DFT results

Q: What does EAM (force field) give for PtAu (P-6m2) (+1.5% biaxial strain in the (0001) plane)?
A: The lowest optical phonon frequency at Γ (imaginary shown as negative) is 69.55 cm-1.

Q: What does LDA give for Sc4GaN5 (R-3m) (on the lattice of Sc4InN5)?
A: The mean nearest-neighbor separation is 2.230 angstrom and the ⟨d⟩ from the Ga site to its 6 NNs is 2.189 angstrom.